RuCd2 (space group No. 140) | PBEsol | cell volume per atom: 18.7 A^3/atom
ordered Mg0.5Cd0.25Zn0.25Se0.5S0.5 (space group No. 8) | r2SCAN | static k value: 7.9
ordered In0.4Ga0.2Al0.4N (space group No. 160) | PBEsol (remark: without LO-TO splitting) | highest phonon wavenumber at q = 0 (without LO–TO splitting): 786 cm⁻¹
ScNbSn (space group No. 129) | r2SCAN | ρλ figure of merit for c-axis transport: 17.28 10⁻¹⁶ Ω m²
CaVZnF6 (space group No. 149), constrained to the SrVZnF6 lattice | r2SCAN | lowest Γ-point phonon frequency excluding acoustic modes (imaginary reported as negative): 132.9 cm⁻¹
Al4BP5 (space group R3m) | r2SCAN | cell volume per atom: 18.9 A^3/atom
NbRuPd (space group No. 194) | HSE06 (remark: without LO-TO splitting) | highest phonon wavenumber at q = 0 (without LO–TO splitting): 242 cm⁻¹
InZn (space group No. 12) | PBEsol | D(E) averaged from about 0.2 eV below to about 0.2 eV above EF: 0.353 states/eV per atom | mean magnitude of the group velocity on the Fermi surface: 13.31 10⁵ m/s | direction-averaged ωp: 10.02 eV | direction-averaged ρλ: 7.373 10⁻¹⁶ Ω m²
Ca4PdZn (space group No. 123) | optB88-vdW | cell volume per atom: 28.9 A^3/atom
NbTi2SiC4 (space group No. 156) | r²SCAN+D3(BJ) | formation energy per atom: -0.21 eV/atom
ordered Hg0.125Zn0.875S0.875Se0.125 (space group No. 156) | PBEsol | bulk modulus: 73 GPa
Na2PbGeSe4 (space group Cm) | r²SCAN+rVV10+SOC | formation energy per atom: -0.79 eV/atom
ordered CsYS1.5Te0.5 (space group No. 156), -1.5% equibiaxial strain in (0001) | r2SCAN | static k value: 11.7
PdTl2F6 (space group No. 225) | WC | calculated bandgap: 1.66 eV
LuCoIn5 (space group No. 123) | AM05 | cell volume per atom: 21.0 A^3/atom
TiCrC2 (space group No. 160) | HSE06 | cell volume per atom: 9.0 A^3/atom